Simulation summary

## a-InGaZnO$_4$ at a low density of 4.75 g/cm³, O atom (neighbours Ga at 1.89 Å (which has 4 O), Ga at 1.91 Å (4 O), Zn at 1.95 Å (4 O); 2.12 Å from the defect) at an O vacancy (charge +2; the missing O was bonded to 2 In and 1 Ga; nearest metals Ga at 2.0 Å, In at 2.4 Å, Zn at 2.8 Å, Ga at 2.8 Å and In at 2.8 Å)
r2SCAN results
remark: not checked against measurements; a learned potential made the glass; includes a lasting rearrangement of the glass; without the cell's charged background, about 0.2 eV higher per unit of positive charge; with the core hole its sign may differ
initial-state O 1s binding-energy shift (relative to its element's mean in the defect-free film): 0.49 eV
initial-state O 1s binding-energy shift (relative to the same atom without the defect): 1.33 eV